Calculated properties

compound	system	method	valence band maximum below the vacuum level [eV]
KBiCl4	2D form	r²SCAN	7.66
MgH2O2	2D form	PBEsol	4.48